{"formula": "InAlO3", "sg": "Cm, no. 8", "xc": "MACE-MPA-0 (machine-learned potential)", "modulus of rigidity (Hill average) [GPa]": 39.10, "polycrystalline Young's modulus (Hill) [GPa]": 102.3, "Poisson's ratio (Hill)": 0.308, "longitudinal acoustic velocity (polycrystalline average) [km/s]": 5.133, "aggregate shear-wave velocity V_S [km/s]": 2.705, "Debye temperature from elastic constants [K]": 395.6}
{"formula": "Hf2CoPt3Si4", "sg": "P-4m2, no. 115", "case": "(001) in-plane biaxial strain of +4.5%, no out-of-plane cell relaxation", "xc": "DFT-PBE", "net spin moment [μB/atom]": 0.10}
{"formula": "ordered In0.5Ga0.5Te", "sg": "I222, no. 23", "xc": "DFT-r2SCAN", "lowest ω_opt(Γ) (< 0 if imaginary) [cm⁻¹]": -51.51}
{"formula": "ordered Ge0.125Si0.875", "sg": "Amm2, no. 38", "case": "under 1.5 GPa", "xc": "DFT-PBEsol", "longest Si–X distance (X = first-shell neighbor) [Å]": 2.377, "relative volume variation [%]": -1.583}
{"formula": "CSi2", "sg": "I4/mmm, no. 139", "xc": "DFT-PBEsol", "N(E) within ~0.2 eV of E_F [states/eV per atom]": 0.509}
{"formula": "CaHfO2S", "sg": "P4/mmm", "xc": "PBE0@PBE", "calculated band gap [eV]": 4.66}
{"formula": "ScIn2GaO6", "sg": "R3, no. 146", "xc": "SevenNet-l3i5 (machine-learned potential)", "compression modulus [GPa]": 165}
{"formula": "AgTl", "sg": "P4/mmm, no. 123", "xc": "DFT-PBE", "E_form [eV atom⁻¹]": 0.16}
{"formula": "PbCaHfSnO6", "sg": "F-43m, no. 216", "xc": "DFT-PBEsol", "remark": "doubtful", "CBM effective mass [m₀]": 0.36}
{"formula": "3R-copper aluminum oxide", "case": "biaxially strained by +0.8% in the (0001) plane", "xc": "DFT-PBEsol", "CBM effective mass [m₀]": 0.68}
{"formula": "HfZrTi2O8", "sg": "Amm2", "xc": "DFT-PBEsol", "calculated band gap [eV]": 2.37}
{"formula": "LaFe3Si2", "sg": "P6/mmm, no. 191", "case": "biaxially strained by -1.2% in the (0001) plane", "xc": "DFT-PBE", "remark": "doubtful", "strain energy per atom [meV/atom]": 2.932}
{"formula": "CsPdCl3", "sg": "P63/mmc, no. 194", "case": "in the unit cell of CsCuCl3", "xc": "DFT-PBE", "mean distance to the closest neighbouring atom [Å]": 2.761, "average nearest-neighbor distance at the 6-coordinate Pd site [Å]": 2.533}
{"formula": "ZrReS2Te2", "sg": "P-6m2", "xc": "optB88-vdW", "N(E) within ~0.2 eV of E_F [states/eV per atom]": 0.926}
{"formula": "CoAs (cobalt arsenide)", "sg": "Pnma, no. 62", "case": "(001) in-plane biaxial strain of +3%, no out-of-plane cell relaxation", "xc": "DFT-PBE", "mean distance to the closest neighbouring atom [Å]": 2.341, "shortest As–neighbor distance in the first coordination shell [Å]": 2.341, "longest As–X distance (X = first-shell neighbor) [Å]": 2.533}
{"formula": "Bi2In2SeTe5", "case": "2D slab", "xc": "HSE03", "calculated band gap [eV]": 0.98}
{"formula": "W2TiRuO8", "sg": "Pm, no. 6", "case": "biaxially strained by +1.5% in the (001) plane", "xc": "DFT-PBE", "calculated band gap [eV]": 0.00}
{"formula": "8H-silicon carbide", "sg": "P63mc, no. 186", "case": "uniaxial strain ε = +1.5% along [11-20]", "experiment": "unstrained SiC (α, P63mc): hole mass = 1 m_e (weighted average)", "xc": "optB88-vdW", "hole conductivity effective mass (directional harmonic mean) [m₀]": 0.578}
{"formula": "AgNa7O4", "sg": "R-3m", "xc": "WC", "cell volume per atom [A^3/atom]": 20.1}
{"formula": "Rh3Al4", "sg": "Cm, no. 8", "xc": "MACE-MPA-0 (machine-learned potential)", "modulus of rigidity (Hill average) [GPa]": 48.94, "polycrystalline Young's modulus (Hill) [GPa]": 126.5, "Poisson's ratio (Hill)": 0.292, "longitudinal acoustic velocity (polycrystalline average) [km/s]": 5.037, "aggregate shear-wave velocity V_S [km/s]": 2.730, "Debye temperature from elastic constants [K]": 367.3}
{"formula": "AgCuAl", "sg": "Imm2, no. 44", "case": "under 1.5 GPa", "xc": "DFT-PBEsol", "a-axis lattice constant [Å]": 3.011, "lattice parameter b [Å]": 3.225, "lattice constant c [Å]": 8.632, "mass density [g/cc]": 7.860, "mean distance to the closest neighbouring atom [Å]": 2.583, "shortest Ag–neighbor distance in the first coordination shell [Å]": 2.685}
{"formula": "Cd2AsBr", "sg": "P3m1, no. 156", "xc": "DFT (LDA)", "cell volume per atom [A^3/atom]": 28.8}
{"formula": "Au2Cu2In3Sn", "sg": "Pmm2, no. 25", "case": "biaxially strained by +1% in the (001) plane", "xc": "SevenNet-0 (machine-learned potential)", "cell volume per atom [A^3/atom]": 20.3}
{"formula": "Al4Zr2C5", "sg": "R-3m, no. 166", "case": "biaxially strained by -1.5% in the (0001) plane", "xc": "DFT-r2SCAN", "a-axis lattice constant [Å]": 3.291, "lattice constant c [Å]": 41.25, "mass density [g/cc]": 4.512, "mean distance to the closest neighbouring atom [Å]": 2.075, "shortest Al–neighbor distance in the first coordination shell [Å]": 1.929, "longest Al–X distance (X = first-shell neighbor) [Å]": 2.176}